DFT results

K4Pt3 (space group R-3m) by r2SCAN+rVV10 => lowest optical vibration at Γ 24 cm⁻¹, highest vibration at Γ, with the longitudinal shift 207 cm⁻¹